Q: What does DFT (r2SCAN) give for tetragonal V2FeAl (I4/mmm)?
A: The average Bader volume of V is 12.6 Å3, the average Bader volume of Fe is 16.3 Å3 and the average Bader volume of Al is 11.2 Å3.

Task: estimate the DFT (r2SCAN) result for HfZrSb (I4/mmm).
Answer: free-carrier plasma energy without interband screening 4.01 eV, lowest principal unscreened plasma frequency 3.01 eV, first (lowest) plasmon energy 17.49 eV, plasmonic figure of merit −ε′/ε″ at 633 nm 0.20, αs (opaque sample) 45 % and visible transmittance T_vis at a film thickness of 10 nm 32 %